Q: What does r2SCAN give for Si_In + H near the interface of amorphous HfO₂ on amorphous In₂O₃ (3.1 Å into the amorphous In2O3 from interface 1) (remark: one site in one model; includes a wider rearrangement of the stack; its depth differs with its charge; not checked against measurements)?
A: The binding energy of H relative to a free H atom (positive if bound), Fermi level at the VBM of amorphous In₂O₃ is 4.85 eV and the binding energy of H relative to a free H atom (positive if bound), Fermi level at midgap of amorphous In₂O₃ is 4.18 eV.

Task: estimate the HISS result for a missing O atom with added H near the Al₂O₃-on-As-terminated-In₀.₅Ga₀.₅As(001) interface (5.2 Å into the amorphous Al2O3 from interface 1, the upper As-terminated (001) face of In0.5Ga0.5As against Al2O3) (remark: one site in one model; not checked against measurements).
Answer: detachment energy of hydrogen as a free atom, with the charge state staying at +1 3.58 eV

Q: What does r2SCAN give for a Si vacancy with added H near the interface of SiO2 on 4H-SiC(11-20) (2.3 Å into the 4H-SiC from interface 1) (remark: one site in one model; the defect moves or rebonds away from this site; its rebonding leaves an atom further out short of a bond; the passivant doesn't stay bonded at the defect; its depth differs with its charge; not checked against measurements)?
A: The detachment energy of hydrogen as a free atom, with the charge state staying at +2 is 3.10 eV, the detachment energy of hydrogen as a free atom, with the charge state staying at +1 is 3.62 eV, the energy released on capture of an isolated hydrogen atom from vacuum (E_F − E_V = 0 in 4H-SiC) is 3.10 eV and the energy gain on capture of a neutral H atom from vacuum (Fermi level at the centre of the 4H-SiC gap, positive if exothermic) is 3.70 eV.

Q: What does HSE06 give for In on Si's site with added H near the interface of SiO2 on Si0.75Ge0.25(001) strained to Si (3.5 Å into the Si0.75Ge0.25 from interface 1) (remark: one site in one model; not checked against measurements)?
A: The detachment energy of hydrogen as a free atom, with the charge state staying at 0 is 2.29 eV, the H BE w.r.t. isolated atom (Fermi level at Si₀.₇₅Ge₀.₂₅ VB maximum, positive = bound) is 2.25 eV, the hydrogen binding energy referenced to the isolated atom (Fermi energy at the center of the Si₀.₇₅Ge₀.₂₅ bandgap, positive if favorable) is 1.79 eV and the binding energy relative to an isolated H atom with the Fermi level at the conduction band minimum of Si₀.₇₅Ge₀.₂₅ (positive = bound) is 1.33 eV.

Q: What does HISS give for an O vacancy with added H near the interface of orthorhombic Hf0.5Zr0.5O2(100) on amorphous SiO2 (3.0 Å into the orthorhombic Hf0.5Zr0.5O2 from interface 1) (remark: one site in one model; a nearby site is lower; a lower state of another sort isn't counted; the passivant doesn't stay bonded at the defect; not checked against measurements)?
A: The detachment energy of hydrogen as a free atom, with the charge state staying at +2 is 0.85 eV.

Task: estimate the HSE06 result for a •N≡Si2Ga dangling bond with an added H, near the interface of Si₃N₄ on polar-face GaN (1.3 Å into the amorphous Si3N4 from interface 1, the Ga face, (0001), of GaN against Si3N4) (remark: one site in one model; a lower structure may be missing; a form with H as a separate proton is probably lower; not checked against measurements).
Answer: H BE w.r.t. isolated atom (Fermi level at GaN VB maximum, positive = bound) 3.51 eV

Task: estimate the HISS result for a Si vacancy with added H near the interface of Si2N2O on Si(001) (3.5 Å into the Si from interface 1) (remark: one site in one model; a nearby site is lower; a lower state of another sort isn't counted; a broken-symmetry spin state; not checked against measurements).
Answer: detachment energy of hydrogen as a free atom, with the charge state staying at -1 3.36 eV and hydrogen binding energy referenced to the free atom for a Fermi level at the silicon conduction band edge (positive when bound) 3.36 eV

Task: estimate the r2SCAN result for W on Ga's site with added H near the interface of amorphous Al2O3 on amorphous InGa3Zn2O8 (0.6 Å into the amorphous InGa3Zn2O8 from interface 1) (remark: one site in one model; includes a wider rearrangement of the stack; an unsure charge correction; the passivant doesn't stay bonded at the defect; its depth differs with its charge; not checked against measurements).
Answer: detachment energy of hydrogen as a free atom, with the charge state staying at +3 0.22 eV, binding energy of H relative to a free H atom (positive if bound), Fermi level at the VBM of amorphous InGa₃Zn₂O₈ 4.69 eV, binding energy of H relative to a free H atom (positive if bound), Fermi level at midgap of amorphous InGa₃Zn₂O₈ 3.83 eV and energy required to remove the H atom to a free atom, with the Fermi level at the CBM of amorphous InGa₃Zn₂O₈ 2.98 eV